[HSE06 hybrid DFT] SrCaGa4O8 (Imm2): computed VBM–CBM gap = 4.8 eV